Computed values

formula & space group & case & functional & remark & result \\
\hline
wurtzite AlN & P63mc, No. 186 & Sc–C complex (Sc(Al)–C(N)), in its lowest form at each charge & DD-r²SCAN & its two charges lie on unlike sites or axes; not checked against measurements & (0/3+) defect level above the top of the valence band 0.87 eV; pressure derivative of the (+3/0) level position above the valence-band maximum -8 meV/GPa; d[E_C − ε(+3/0)]/dP 52 meV/GPa \\
tetragonal ordered Mg0.5Zn0.5Se & P-4m2, No. 115 & Ni in an interstitial position, an ordered alloy & r²SCAN+rVV10 with HSE06 band edges & a lower state may be missing & zero-phonon transition energy for hole capture by the q = 0 defect 1.71 eV; Franck–Condon shift for hole capture at charge 0 0.35 eV; mean phonon energy ħω for hole capture at q = 0 29 meV; lower limit on the Huang–Rhys factor for hole capture by a center of charge 0 12.0; classical barrier ΔE_b for non-radiative hole capture in the 0 charge state 1.32 eV; luminescence band width at room temperature for capture of a hole by the defect with charge 0 0.33 eV \\
amorphous gallium zinc oxide with an atomic Ga:Zn ratio of 1:1 & - & O atom (bonded to 2 Ga and 2 Zn at 1.84 to 2.41 Å), defect-free, quenched sample 8 & DFT (r2SCAN) & such values missed their lab check; a learned potential made the glass & nuclear quadrupole coupling constant C_Q of ¹⁷O 4.59 MHz; quadrupolar asymmetry parameter η_Q 0.62 \\
OH-terminated m-ZrO2(-111) (4.5 bridging OH nm⁻²) & - & C atom (bonded to 3 H and C) of intact adsorbed EtI, coverage 0.75 per nm² & PBEsol ΔSCF on r²SCAN+rVV10 geometries & its lab check passed, but had no case like this & E_B(C 1s) (adsorbate-free surface E_vac = 0, calibrated to one experimental line) 290.21 eV \\
rhombohedral LiNbO3 & R3c, No. 161 & Ir at the Nb position & hybrid DFT (HSE06) & - & shortest Ir–O separation, defect charge +4 1.79 Å; magnitude of the Ir displacement from its lattice site for defect charge +4 0.21 Å; shortest Ir–O separation, defect charge +3 1.78 Å; magnitude of the Ir displacement from its lattice site for defect charge +3 0.18 Å; shortest Ir–O separation, defect charge +2 1.81 Å; magnitude of the Ir displacement from its lattice site for defect charge +2 0.15 Å \\
Ta5N6 & P63/mcm & F trapped at a vacancy of N & PBEsol on rescaled r²SCAN geometries & not checked against measurements; the real crystal is probably full of vacancies, unlike this ideal one & base-10 logarithm of the number of vacancies per host atom needed to bind half of the fluorine atoms at 100 °C -41.5; base-10 logarithm of the number of vacancies per host atom needed to bind half of the fluorine atoms at 400 °C -23.3; base-10 logarithm of the number of vacancies per host atom needed to bind half of the fluorine atoms at 800 °C -14.8 \\
ordered Hf0.5Zr0.5O2 & Pc, No. 7 & N–F complex (N(O)–F(O)), polar orthorhombic phase, Hf and Zr in alternate (001) planes, charge -1, spin 1/2, on the O site with 1 Hf and 2 Zr at a mean 2.11 Å and the O site with 2 Hf and 2 Zr at a mean 2.19 Å, about C1 symmetry & PBEsol on HSE06 geometries & - & net spin magnetization summed over all F sites 0.01 electrons; net spin magnetization summed over all Hf sites 0.15 electrons; net spin magnetization summed over all N sites 0.00 electrons; net spin magnetization summed over all O sites 0.30 electrons; net spin magnetization summed over all Zr sites 0.54 electrons \\
bond-breaking step CH3CH(CH3)OH* → CH3C(CH3)OH* + hydrogen adatom on molybdenum (110) with a preadsorbed C6H6 density of 1.7 nm⁻² & - & 1.75 nm² cell & harmonic transition-state theory on optB88-vdW//rev-vdW-DF2 & the same calculation in rev-vdW-DF2 missed its lab check on clean surfaces' barriers; may be too fast, as any rise to the separated fragments isn't counted & lg(k_fwd/s⁻¹) at 200 °C 3.9; lg(k_fwd/s⁻¹) at 300 °C 5.5; lg(k_fwd/s⁻¹) at 400 °C 6.6 \\
monoclinic HfO2 & P21/c, No. 14 & vacancy–Ti complex (V(O)–Ti(Hf)), on the O site with 4 Hf neighbours at a mean 2.20 Å, net spin 1 μB at charge -1 and 2 μB at charge -2 & DD-r²SCAN & the host also self-traps holes; such values missed their lab check & photon energy of vertical emission on hole capture at charge -2, if radiative 4.71 eV; vertical optical ionization energy, hole to the valence band, initial charge state -1 6.40 eV \\
non-crystalline Al2O3 layer over a non-crystalline InGaZn4O7 underlayer & - & Zn atom (bonded to 3 O at 1.97 to 2.11 Å and 1 N at 2.05 Å; bonded to the added N; 0.4 Å into the amorphous InGaZn4O7 from the interface) at an O vacancy with 2 N in place of 2 O beside it (charge +3; spin moment 1 μB; 0.8 Å into the amorphous Al2O3 from the interface) in a stack & PBEsol ΔSCF on HSE06 geometries & atoms' shifts narrowly missed their lab check; one small model of the interface; includes a wider rearrangement of the stack; atoms move off their sites & Zn 2p chemical shift due to initial-state effects, relative to the same atom in the defect-free system 1.14 eV; final-state contribution to the Zn 2p core-level shift relative to the same atom without the defect -0.40 eV \\
H2O(ads) → OH(ads) + H(ads) on chd-precovered (1.2 nm⁻²) Ru(10-15) & - & 1.69 nm² cell, chd: 1,3-cyclohexadiene & harmonic transition-state theory on RPBE//rev-vdW-DF2 & - & lg(k_fwd/s⁻¹) at 200 °C 7.0; lg(k_fwd/s⁻¹) at 300 °C 8.0; lg(k_fwd/s⁻¹) at 400 °C 8.7; log10 of the backward rate constant in site⁻¹ s⁻¹ at 300 °C and unit coverages 0.9 \\
cubic AlP & - & Mg in an interstitial position, charge +2, no free-carrier scattering, 1e20 defects/cm³ & HSE06 (partly with r²SCAN force constants) + T-matrix and Boltzmann transport & the same calculation in r2SCAN missed its lab check on dopants that give free carriers; the defect's scattering is probably a little low & avg. phonon-defect scattering rate (ΔIFC only, f = 1 THz) 0.034 ns⁻¹; avg. phonon-defect scattering rate (ΔIFC only, f = 1.5 THz) 0.22 ns⁻¹; avg. phonon-defect scattering rate (ΔIFC only, f = 2 THz) 0.90 ns⁻¹; avg. phonon-defect scattering rate (ΔIFC only, f = 3 THz) 9.3 ns⁻¹; avg. phonon-defect scattering rate (ΔIFC only, f = 4 THz) 62 ns⁻¹; avg. phonon-defect scattering rate (ΔIFC only, f = 6 THz) 150 ns⁻¹ \\